Computed values

With SevenNet-l3i5 (machine-learned potential), we obtain for Cs2CaClI3 (space group Immm) a VRH shear modulus G of 3.29 GPa, a modulus of elasticity (Hill average) of 8.95 GPa, a polycrystalline Poisson's ratio ν (Hill average) of 0.360, a vL (polycrystal) of 2.053 km/s, an aggregate shear-wave velocity VS of 0.960 km/s and a Debye temperature from elastic constants of 88.54 K.
With DFT (PBEsol), we obtain for a neutral Sc-site vacancy (next to 3 Ag, 1 Cu, 4 Pt and 6 Sc) in Sc4Pt2AgCu (space group R-3m) (32-atom supercell, referenced to the pure elements) a defect formation energy of 2.28 eV.
With BLYP, we obtain for the (11-20) surface of RuNi2Cu (space group R3m) (3.8-Å-thick slab) (remark: doubtful: it includes the strain energy of another functional's geometry) an E_surf of 1.79 J m⁻².
With DFT (PBEsol), we obtain for Ag3Cu2Al5 (space group Cm) an average DOS within approximately ±0.4 eV of the Fermi level of 0.270 states/eV per atom.
With SevenNet-0 (machine-learned potential), we obtain for HfZr2Fe (space group Cmc2_1) an aggregate shear-wave velocity VS of 1.268 km/s and a Debye temperature from elastic constants of 158.2 K.
Calculations on Sn substituting for In in AgInGeS4 (space group I-4) (1 in 5) with r2SCAN+D3(BJ) yield a net μ_spin per cell of 1 μ_B and a max. atomic spin moment ms of 0.175 μ_B.
With DFT-LDA, we obtain for the (100) surface of Rb3AuSn4 (space group Pmmn) (17.7-Å-thick slab) an E_vac − E_CBM of 2.65 eV.
With HSE06 hybrid DFT, we obtain for the (100) surface of silver antimony disulfide (space group P2/c) (9.8-Å-thick slab) an average nearest-neighbour interatomic distance of 2.467 angstrom, a slab thickness d between the centres of the outermost atoms of 8.631 angstrom and a closest atom–atom distance of 2.425 angstrom.